Computed values

zirconium silicate (ZrSiO4) (I41/amd), complex formed by a substitutional La impurity at the Zr site and a substitutional N impurity at the O site (LaZr–NO), energetically preferred configuration in each charge state by DD-r²SCAN (remark: the pair may not be bound; not checked against measurements) => lowest of the three principal elastic dipole components, charge -2, Fermi level pinned to the VBM (positive = lattice dilation) 30.2 eV, elastic dipole P_mid (intermediate eigenvalue, positive for outward expansion of the crystal), charge -2, EF = VBM 30.2 eV, highest elastic dipole principal value for the defect with charge -2, Fermi level at the top of the valence band (expansion positive) 36.9 eV